compound; case; functional; remark; result
hydroxylated m-HfO₂(1̄11) slab with 2.3 singly coordinated and 2.3 bridge-bonded OH groups per nm² of surface; "C atom (bonded to 3 H and N; one of 10 alike) of intact adsorbed Ta(NMe2)5, areal coverage of 0.76 per square nanometer"; r²SCAN ΔSCF on r²SCAN+rVV10 geometries; "not checked against measurements; at best metastable, as a reacted form is lower"; "C 1s core-level shift vs. C bonded to 3 H and N in gas-phase Ta(NMe2)5 -0.40 eV; initial-state part of the C 1s shift (relative to C bonded to 3 H and N in gaseous Ta(NMe2)5) 0.38 eV"
amorphous SiO2 with 4.1 F per nm²; "C atom (bonded to H and 2 N; C-N 1.32 to 1.33 Å) of intact adsorbed 1,2,4-triazole, coverage 0.69 per nm²"; r²SCAN ΔSCF on r²SCAN+rVV10 geometries; "not checked against measurements; one small patch, and a learned potential made the glass; the surface is metastable, as it has a lower form"; "core-level C 1s binding-energy shift (relative to C bonded to H and 2 N in gaseous triazole, 1.32 and 1.34 Å from its heavy neighbours) 0.91 eV; initial-state part of the C 1s shift (relative to C bonded to H and 2 N in gaseous triazole, 1.32 and 1.34 Å from its heavy neighbours) 1.81 eV; final-state (screening) part of the C 1s shift (relative to C bonded to H and 2 N in gaseous triazole, 1.32 and 1.34 Å from its heavy neighbours) -0.90 eV"